Calculated properties

SevenNet-0 (machine-learned potential) predicts that tetragonal Al₃Cu₂Zn (P4/mmm) (remark: doubtful: it relaxed to a cell whose proportions differ from the given one's by over 8%) has a formation energy from the elements of -0.09 eV per atom.
SOGGA11 predicts that tetragonal Co₂Fe₅Ni (P4₂/mmc) has a density of states N(E) averaged over approximately EF ± 0.4 eV of 1.081 states/eV per atom, a near-EF spin polarization of -46.37 % and a maximum site-projected spin moment of 2.554 Bohr magnetons.
GGA-PBEsol gives tetragonal BaCu₂F₂Se₂Sr (P4mm) a formation energy from the elements of -2.06 eV per atom.
GGA-PBEsol predicts that monoclinic Li₄OPb₂S₅ (Cm) (remark: doubtful) has a mh* (harmonic average over directions) of 1.383 m0.